First-principles data

formula, space group, case, method, result
ordered CdS0.5Te0.5(100) slab, Pmn21, slab thickness = 13.1 Å, HSE06, mean distance to the nearest neighbour 2.586 Å; distance between the film's outermost nuclei 11.83 Å; shortest distance between two atoms 2.472 Å
Y2CoAl, P4/mmm, "Zn substituting for Al, 1 in 8", PBEsol+DMFT, largest lasting moment of a d shell in the paramagnet 0.742 μB; largest instantaneous moment of a d shell 1.583 μB